Calculated properties

Pd8Bi2Te (C2/m); DFT-r2SCAN; plasma frequency: 4.03 eV; rms Fermi velocity: 5.44 ×10⁵ m/s; resistivity times mean free path: 17.4 ×10⁻¹⁶ Ω m²; lowest plasma frequency: 3.05 eV; highest plasma frequency: 4.62 eV; resistivity times mean free path along best axis: 13.6 ×10⁻¹⁶ Ω m²
La2Ni2GaAl (Pm); DFT-r2SCAN; states at the Fermi level per eV per atom of its element (La 5d): 0.75; states at the Fermi level per eV per atom of its element (La 4f): 0.13; states at the Fermi level per eV per atom of its element (Ni 3d): 0.49; states at the Fermi level per eV per atom of its element (Ga 4s): 0.044; states at the Fermi level per eV per atom of its element (Ga 4p): 0.71; states at the Fermi level per eV per atom of its element (Al 3p): 0.65
hexagonal Sn6Fe6Tm (P6/mmm); DFT-r2SCAN; unscreened plasma energy of free electrons: 2.36 eV; least unscreened plasma energy over polarisations: 2.19 eV; lowest plasmon: 15.80 eV; sunlight absorbed by an opaque piece: 46 %; daylight through a 10 nm film: 21 %; width of hyperbolic range: 0.00 eV
CuMgMn3O8 (C2/m); r2SCAN+U; energy of formation: -1.78 eV/atom
KRhPaS3 (Cmcm); DFT-r2SCAN; band centre from the Fermi level (filled shells, Pa 5f): -1.72 eV; electrons per atom (filled shells, S 3p): 4.5; band centre from the Fermi level (filled shells, S 3p): -3.66 eV
Ta-Fe-Sn compound Ta$_{2}$Fe$_{3}$Sn (P6$_{3}$/mmc, no. 194); DFT-r2SCAN; nearest neighbours (Fe–Fe): 2.34 Å; nearest neighbours (Fe–Sn): 2.59 Å; nearest neighbours (Ta–Fe): 2.92 Å
Ba-Ni-Rh-Bi compound Ba$_{2}$NiRhBi$_{4}$ (Amm2, no. 38); r2SCAN+rVV10; states at Fermi level with spin-orbit coupling: 0.43 per eV per atom
Nb-Ru-Cu compound Nb$_{6}$Ru$_{5}$Cu (Immm, no. 71); DFT-r2SCAN; resistivity times mean free path along worst axis: 12.8 ×10⁻¹⁶ Ω m²
Hf-Zr-Ni-Sn compound HfZrNi$_{2}$Sn$_{2}$ (Pm, no. 6); DFT-r2SCAN; electron density of states mass: 1.7 m_e; effective density of conduction states at 300 K: 5.5e+19 per cm³; distance to the next conduction band: 0.00 eV; hole mass: 0.82 m_e; hole density of states mass: 2.9 m_e; effective density of valence states at 300 K: 1.3e+20 per cm³
Ca$_{2}$SeF$_{2}$ (I4/mmm, no. 139); DFT-r2SCAN; hole mass (in the ab plane): 0.48 m_e
Ca-Pd-Ag compound Ca$_{4}$Pd$_{3}$Ag (Pmm2, no. 25); DFT-r2SCAN; colour CIELAB (L*): 79; colour CIELAB (a*): 1; colour CIELAB (b*): 8; colour CIELAB (C*): 8
AcAlNpO6 (P312); DFT-r2SCAN; energy above hull: 1 meV/atom; cohesive energy: 6.49 eV/atom; density: 7.46 g/cm³; formation energy with spin-orbit coupling: -3.351 eV/atom